Simulation summary

Calculations on a (100) film of AuAg₄In (about 13 Å thick (on the ordered crystal's own axes), with Ni for the outermost Ag) with r2SCAN meta-GGA yield a DOS near E_F (about ±0.2 eV) of 0.423 states/eV per atom.
Calculations on Zr₂Te(100) [C2/m, #12] (15.2 Å film) with DFT (PBEsol) yield a DOS near E_F (about ±0.2 eV) of 0.988 states/eV per atom.